Task: estimate the r2SCAN meta-GGA result for ScB2CO6 (space group P1).
Answer: ΔE_f -2.46 eV per atom

Task: estimate the r2SCAN meta-GGA result for Mn₃Ge₂Te₆ (space group P-31c).
Answer: net spin moment 0.45 μ_B/atom